| formula | symmetry | system | functional | remark | result |
|---|---|---|---|---|---|
| MoTiS2Se2 | P3m1, No. 156 | neutral molybdenum vacancy (V(Mo)), 24-atom cell | HSE12 | doubtful: the cell, or its vacuum, may be too small for this result | density of states within about 0.4 eV of the Fermi level 0.205 states/eV per atom |
| Ag3CuSi2Se6 | P1, No. 1 | - | PET-OMat-S (machine-learned potential) | - | transverse speed of sound in a polycrystal 1.706 km/s; elastic Debye temperature 197.3 K |
| (101) Co4Ir surface | I4/mmm, No. 139 | 7.6 Å film | HSE06 | - | net moment 1.8 μB per atom |
| GaNbF6 | P312, No. 149 | - | HSE12s | - | calculated widest gap near the Fermi level 4.913 eV; calculated gap between filled and empty levels 4.913 eV |